## pristine Ge(100) in the p(2×2) buckled-dimer reconstruction after an uptake of 3.1 HCl nm⁻², recoil ejection of Cl from the surface, Cl knocked outward at 0° to the surface normal, no atom higher, 1 Cl-Ge bond to the substrate, 1.28 nm² supercell at 0 K
r2SCAN molecular dynamics results
remark: this method missed its lab check on differences between elements' cohesive energies; from the kinematics of one elastic head-on hit from behind, so not a sputtering threshold
E_min for He ions to deliver the threshold recoil: 10.9 eV
E_min for Ne ions to deliver the threshold recoil: 4.28 eV
E_min for Ar ions to deliver the threshold recoil: 3.97 eV
E_min for Kr ions to deliver the threshold recoil: 4.74 eV
E_min for Xe ions to deliver the threshold recoil: 5.91 eV
threshold incident electron energy Eth for knock-on ejection: 60.4 keV

## amorphous In-Ga oxide (In:Ga = 1:1), O atom (bonded to 2 In and 1 Ga; 2.69 Å from the defect) at an O vacancy holding one H (charge -1; as H on metal; the missing O was bonded to 2 In and 1 Ga; nearest metals Ga at 1.9 Å, In at 2.3 Å, In at 2.5 Å, In at 3.6 Å and Ga at 3.7 Å)
HSE06 on r2SCAN geometries results
remark: such values missed their lab check; a learned potential made the glass; it may ionize in a larger cell; metals trap two of the electrons, and in HSE06 such forms are almost never as stable as charge +1
¹⁷O quadrupolar coupling constant C_Q: 6.29 MHz

## amorphous In-Zn oxide (In:Zn = 1:3), O atom (bonded to 3 In and 1 Zn at 2.10 to 2.20 Å), defect-free, quenched sample 6
r2SCAN with semicore states results
remark: such values missed their lab check; a learned potential made the glass
¹⁷O quadrupolar coupling constant C_Q: 2.31 MHz

## bulk AlP (F-43m) in which Ge substitutes for 6.25% of the Al (N_Ge = 1.5×10²¹ cm⁻³), periodic charge-neutral doping, pristine r2SCAN lattice constants, SOC not included
LAK on r2SCAN geometries results
remark: not checked against measurements; its carriers are neither clearly free nor bound
supercell magnetic moment per dopant atom: 0.80 Bohr magnetons
Ge local moment: 0.15 Bohr magnetons
magnetic moment on the atoms neighboring Ge: 0.17 Bohr magnetons

## OH-terminated α-cristobalite SiO2(101) with 4.9 single Si-OH groups per nm², band of the bend of OH bonded to Si (mixed with the Si-O stretch of OH bonded to Si; motion of the slab's own bonds; the higher in wavenumber of 2 such; 3 modes per cell) at the reacting site before the step O-SiMe3* + Si2Cl6 → O-Si(SiCl3)Cl2* + SiMe3Cl (earlier: SiMe3(NMe2) binds at O-H and loses NMe2 as HNMe2; SiCl3 = trichlorosilyl), A_cell = 1.6 nm²
r2SCAN+rVV10 results
contribution of the assigned motion to the band: 53 %

## cubic lanthanum(III) oxide (Ia-3), niobium at the lanthanum position, substitutional on Wyckoff letter d (multiplicity 24), surrounded by 6 oxygen atoms averaging 2.45 Å away
DD-RSH-CAM results
remark: a charge may not be stable
emission bandwidth at room temperature for hole capture by a center of charge +1: 0.77 eV

## tetragonal NbAl3 (niobium trialuminide) (I4/mmm), vacancy-assisted hafnium migration, substitutional on the Al site, paired with V_Al
optB86b-vdW on r2SCAN geometries results
remark: not checked against measurements
vacancy–solute binding energy, positive for attraction: 0.19 eV

## bare Ir(111), band of the C-C stretch of CH3 bonded to C (one mode per cell) at the reacting site before the step Et* + H* → C2H6 (earlier: C2H6 dissociates at a bond to H), 1.0 nm² cell
r2SCAN+rVV10 results
remark: not checked against measurements
infrared band strength per cell for out-of-plane polarisation: 1.6 km/mol

## theta-aluminium oxide (C2/m), vacancy on the aluminum sublattice neighboring nitrogen at the oxygen position, charge +1, spin 1/2, on the Al site with 4 O at a mean 1.77 Å and the O site with 3 Al at a mean 1.83 Å, about C1 symmetry, nucleus: Al with 6 O at 1.85 to 2.00 Å, part of the defect, 2.73 Å from the atom with the most spin
PBEsol on HSE06 geometries results
remark: the isotropic part lacks core polarization
a_iso(²⁷Al): 0.74 MHz
²⁷Al dipolar hyperfine coupling b (A∥ = a_iso + 2b): 0.75 MHz

## the reaction N2O* → N2* + O* on Mo(110) precovered with 10.7 CO per nm², 1.12 nm² cell
r2SCAN+rVV10//rev-vdW-DF2 results
remark: not checked against measurements; an adsorbed state may be short-lived; the layer rearranges into a higher form than its reference, and a lower one may exist
ΔE of reaction with adsorbates at infinite separation: -2.81 eV

## tetragonal NbP (niobium monophosphide) (I4_1md), free-standing 0.66 nm thick (112) film, non-symmetric slab, 6 layers of atoms, niobium-terminated upper face decorated with ordered fluorine adatoms at an areal density of 3.4 nm⁻²
RPBE on rescaled r2SCAN geometries results
remark: not checked against measurements
[E(slab + n F) − E(slab) − (n/2) E(F2)]/n without ZPE: -4.45 eV

## trigonal Ta2C (ditantalum carbide) (P-3m1), diffusion of interstitial fluorine
PBEsol on rescaled r2SCAN geometries results
remark: not checked against measurements
Em (3D diffusion, without ZPE): 5.20 eV
3D diffusion barrier with r2SCAN zero-point correction: 5.19 eV

## reaction Rh(C2H4)2(acac)* → Rh(C2H4)(acac)* + C2H4* on Rh(111) precovered with 10.2 O per nm², 1.57 nm² cell, acac: acetylacetonate
harmonic transition-state theory on optB88-vdW//rev-vdW-DF2 results
remark: the same calculation in rev-vdW-DF2 missed its lab check on clean surfaces' barriers; any barrier to entering the layer is left out; may be too fast, as any rise to the separated fragments isn't counted
common logarithm of the reaction probability per surface collision from the gas phase at 300 °C, layer blocking not included: 0.0

## hexagonal V2AlC (vanadium aluminium carbide) (P6_3/mmc), vacancy-assisted titanium migration, substitutional on the Al site, paired with V_Al
optB86b-vdW on r2SCAN geometries results
remark: not checked against measurements
vacancy–solute binding energy, positive for attraction: -0.02 eV

## ZnSnO3 glass, reaction Zn-O + HF → Zn-F + H-O of one molecule with one Zn-O bond, at one 2 Å bond picked for a low transition state and for a low product, with the attacked Zn bonded to 4 O, and the leaving O to 1 Zn and 2 Sn at angles of 102° and 117° to the bond, before the molecule comes
r2SCAN+rVV10 results
remark: a learned potential made the glass
net Bader charge of the zinc atom under attack: 1.34 e
Bader charge of the leaving oxygen: -1.28 e

## sublimation Nb2(OiPr)8(OMe)2(s) → Nb2(OiPr)8(OMe)2(g), hypothetical molecular solid isotypic with the tantalum analogue, P-1, Z(primitive) = 1
PBE0-D4//rev-vdW-DF2 results
remark: the same calculation in rev-vdW-DF2 missed its lab check on differences between like compounds
static sublimation energy without vibrational contributions: 120.7 kJ/mol
molar enthalpy of sublimation at T = 298 K: 118.4 kJ/mol
ΔE_disp (D4 part of the static sublimation energy): 147.5 kJ/mol

## pristine TiN(100), surface Ti atom (bonded to 5 N, and to C of the adsorbate; 0.1 Å above the adsorbate-free surface's top heavy atom) beside the adsorbed product of the step AlMe3 → AlMe2* + Me*, adsorbate coverage of 0.86 per nm²
RPBE ΔSCF on r2SCAN+rVV10 geometries results
remark: its lab check passed, but had no case like this; the program warned about the relaxation's electronic state; its calibration, in a metal, may not carry over; the product may have lower forms
BE(Ti 2p3/2) relative to the Fermi edge with single-line experimental calibration: 455.03 eV

## wurtzite ZnO(10-10) fluorinated to 11.9 F/nm², C atom (bonded to H and 2 C; one of 3 alike) of intact adsorbed pyridine, adsorbate coverage of 0.75 per nm²
r2SCAN on r2SCAN+rVV10 geometries results
remark: the surface is metastable, as it has a lower form; a bond of the surface opens
ground-state q_Bader(C): 0.04 e
Bader atomic charge q(C) in the core-hole final state, hole charge counted: -1.23 e
change in adsorbate Bader electron population from the ground state to the core-hole state (overestimates electron transfer): 0.11
range of initial-state C 1s core-level shifts among like atoms (max − min): 0.31 eV

## zinc-blende SiGe (F-43m), cobalt interstitial, an ordered alloy, charge +1, spin 1, about Td symmetry, nucleus: Si with 4 Ge at 2.40 Å, 4.61 Å from the atom with the most spin, mean of 12 alike
HSE06 results
remark: the isotropic part lacks core polarization
smallest-magnitude principal value of the ²⁹Si hyperfine tensor: -3.20 MHz
²⁹Si hyperfine parameter A2 (principal values ordered by magnitude): -3.33 MHz
²⁹Si HF tensor principal value Aii (largest in magnitude): -4.77 MHz

## monoclinic ZrO2 (P21/c), F on O's site next to Ga on Zr's site, in its lowest form at each charge
HSE06 results
remark: not checked against measurements
ε(0/-2) − E_VBM at ΔV/V = -1.5% (hydrostatic): 5.179 eV
ε(0/-2) − E_VBM at ΔV/V = +1.5% (hydrostatic): 4.922 eV
Fermi level above EV at which the stable charge state changes between 0 and -2, with +2% biaxial strain in the (001) plane: 4.757 eV
CTL (0/-2) referenced to the valence band edge at -1% strain, uniaxial loading along [100]: 5.118 eV
CTL (0/-2) referenced to the valence band edge at +1% strain, uniaxial loading along [100]: 4.966 eV

## In-Ga-Zn oxide (amorphous, 1:3:6 metal atomic ratio), O atom (bonded to 1 Ga and 3 Zn; 3.13 Å from the defect) at an O vacancy holding two H (charge 0; as two H on metals; the missing O was bonded to 4 Zn; nearest metals Zn at 1.8 Å, Zn at 2.1 Å, Zn at 2.4 Å, Zn at 2.8 Å and Ga at 3.4 Å)
r2SCAN results
remark: such values missed their lab check; a learned potential made the glass
¹⁷O quadrupolar coupling constant C_Q: 2.74 MHz
quadrupolar asymmetry: 0.37

## amorphous Ga2O3, O atom (bonded to 3 Ga; 2.88 Å from the defect) (the higher in coupling of 2 such) at an O vacancy holding one H (charge -1; as H on metal; the missing O was bonded to 3 Ga; nearest metals Ga at 1.6 Å, Ga at 1.9 Å, Ga at 2.1 Å, Ga at 3.2 Å and Ga at 3.4 Å)
r2SCAN results
remark: such values missed their lab check; a learned potential made the glass; metals trap two of the electrons
¹⁷O quadrupolar coupling constant C_Q: 5.70 MHz
quadrupolar asymmetry: 0.32

## HF cleavage of the Si–O bond at a Si(OH)–O corner of an otherwise H-terminated Si4O6 cage, a SiO2 cluster model, in water, associative attack at 1 molar etchant, with 3 more water molecules included explicitly
ωB97M-V/SMD//B3LYP-D4 results
remark: this method missed its lab check
relative Gibbs energy of the pre-reactive complex (25 °C, separated reactants as zero): 23.0 kJ/mol

## bare 4H-SiC(11-20), etch step CHF3(g) → CF2 (on 1 C and 1 Si) + F (on 1 Si) + H (on 1 C) (CHF3 breaking its C-F bond), 1.07 nm² cell
transition-state theory on rev-vdW-DF2//r2SCAN+rVV10 results
remark: not checked against measurements; other bonds change too
log10 of the rate in s⁻¹ at which a free site reacts over the barrier with the gas at 1 Torr, 250 °C: 4.2
log10 of the rate in s⁻¹ at which a free site reacts over the barrier with the gas at 1 Torr, 600 °C: 3.5
log10 of the rate constant (s⁻¹) from the adsorbed state at 25 °C: 11.5
log10 of the rate constant (s⁻¹) from the adsorbed state at 250 °C: 11.9
log10 of the rate constant (s⁻¹) from the adsorbed state at 600 °C: 12.2

## thermal ALD of Cu on Cu(111) from Cu(hfac)2, then CH3CH(CH3)OH, doses: 10 Pa for 2 s then 100 Pa for 10 s, with 5 s purges, hfac: hexafluoroacetylacetonate
a mean-field microkinetic model on rev-vdW-DF2 (worse than guessing on published processes) results
remark: this model missed its lab check; the precursor already loosens a ligand as it lands; the model has no sink for the precursor's carbon, so any that stays limits growth; no growth of Cu, with solid C favoured; that may be false, as this functional puts deposition too far uphill
net areal density of Cu atoms added per cycle at 100 °C: 0.00 atoms/nm²
net areal density of Cu atoms added per cycle at 200 °C: 0.00 atoms/nm²
net areal density of Cu atoms added per cycle at 300 °C: 0.00 atoms/nm²
net areal density of Cu atoms added per cycle at 400 °C: 0.00 atoms/nm²

## orthorhombic Hf0.5Zr0.5O2(100)/amorphous SiO2 stack, O atom (bonded to 2 Si at 1.61 to 1.62 Å with an angle of 132°; 2.2 Å from the defect's centre; 5.7 Å into the amorphous SiO2 from the other interface) at an O vacancy (charge 0; 5.8 Å into the amorphous SiO2 from the interface) in a stack
HSE06 ΔSCF results
remark: atoms' shifts narrowly missed their lab check; one small model of the interface; the alloy is an ordered stand-in
ΔEB(O 1s) relative to the same atom in the defect-free system: -0.12 eV

## intermediate in the aqueous HF/H3O⁺ etching of InN, modelled as In-N bond cleavage in the In(NH2)2(NH3)-NHIn(NH2)2(NH3) cluster, 3 further explicit waters, etchant at 1 mol/L, its parts already together, a path on which the metal first binds the new group; at this point: with the bond whole and a new group other than water on the metal
ωB97M-V/SMD//B3LYP-D4 results
Wiberg bond index of the In–N bond to the leaving group: 0.45
partial charge on the central In from IAO population analysis: 1.53 e
leaving-nitrogen IAO charge: -1.00 e

## monoclinic hafnium dioxide, scandium at the hafnium position neighboring fluorine at the oxygen position, energetically preferred configuration in each charge state
DD-r2SCAN results
remark: not checked against measurements
P_min (q = 0), lowest principal value of the elastic dipole tensor Pij (P > 0 for expansion): -2.5 eV
second-largest principal component of the elastic dipole tensor for charge state 0 (positive if the defect expands the lattice): 0.3 eV
largest principal value of the elastic dipole tensor in charge state 0 (positive for lattice expansion): 2.0 eV

## clean AlN(10-10) slab, band of the antisymmetric N-C stretch of CH3 bonded to N (one mode per cell) at the reacting site after the step SiMe3(NMe2) → SiMe3* + NMe2*, A_cell = 0.9 nm²
PBEsol results
remark: not checked against measurements; the product may have lower forms
infrared band strength per cell for out-of-plane polarisation: 0.1 km/mol

## single Pt adatom on the W(100) surface
transition-state theory on PBEsol with r2SCAN+rVV10's prefactor results
remark: the same calculation in r2SCAN+rVV10 missed its lab check on barriers
rate constant k_hop(25 °C) per path, easiest direction: 8.4e-06 s⁻¹
rate constant k_hop(100 °C) per path, easiest direction: 0.025 s⁻¹
rate constant k_hop(250 °C) per path, easiest direction: 220 s⁻¹
rate constant k_hop(400 °C) per path, easiest direction: 35000 s⁻¹

## Si-O bond-breaking step in wet etching of Sn silicate by aqueous HF plus H3O⁺ (cluster model SiF3-OSn(OH)3), 3 additional explicit water molecules, 1 M preassociated etchant, associative pathway
B3LYP-D4/C-PCM results
remark: this method missed its lab check; the metal has fewer neighbors than in many solids, so may react far more easily than its film; the metal may hold too few waters; forms with a further bridge, which can be much lower, were left out
Gibbs free energy at 25 °C of the upper point relative to the lower point (points taken from the ωB97M-V barrier): 25.0 kJ/mol

## Nb2O5 glass, reaction Nb-O + HCl → Nb-Cl + H-O of one molecule with one Nb-O bond, representative scissile bond of 1.9 Å, attacked Nb center 6-fold coordinated by O, departing O 3-fold by Nb, angled 106° and 131° from that bond
r2SCAN+rVV10 results
remark: this method missed its lab check on reaction energies; a learned potential made the glass; other bonds change too; the search is unsure in glasses with a metal; the molecule falls apart with no barrier; the attacked bond doesn't fully break; includes a lasting rearrangement of the glass
G(products) − G(reactants) at 25 °C with each gas at 1 bar: 0.80 eV
G(products) − G(reactants) at 400 °C with each gas at 1 bar: 1.40 eV
G(products) − G(reactants) at 900 °C with each gas at 1 bar: 2.17 eV